Simulation summary

A P-for-Si substitution (P$_{\mathrm{Si}}$) in β-Si$_{3}$N$_{4}$ (space group P6$_{3}$/m) (total spin moment of 1 μB in the -2 charge state and 0 μB in the -3 charge state) was studied in HSE06 (remark: it has rearranged away from the named sites; one charge is never the lowest (negative U)), where its transition level above valence band (-2/-3) equals 4.68 eV and its transition level below conduction band (-2/-3) equals 1.09 eV. Within HSE06, interstitial oxygen in amorphous indium gallium zinc oxide (In:Ga:Zn = 1:3:6) (where, in charge state 0, a peroxide bond joins an O lying 1.92 Å from Ga and 2.23 Å from Zn to an O lying 1.92 and 1.94 Å from two Ga atoms) (remark: a learned potential made the glass; not checked against measurements, and a related check on crystals missed; one site in one model) is found to have a transition level above valence band (0/-2) of 1.47 eV.